triclinic Ca$_5$In [P$\bar{1}$, no. 2] by r2SCAN+SOC -> computed bandgap 0.00 eV